At the DFT (LDA) level, fluorite-type stannic oxide in No. 225 shows an energy relative to the Cc structure of -220.1 meV/atom.